Crystal; Space group; System; Functional; Largest principal refractive index at 532 nm
olivine-type Mg2Se4Sn; -; gap: G0W0, wavelength: 532, height: 106; r2SCAN with the gap of G₀W₀@r2SCAN, with independent particles; 2.74
GaO3Si; I41/a; -; r2SCAN with the gap of HSE06, with independent particles; 1.72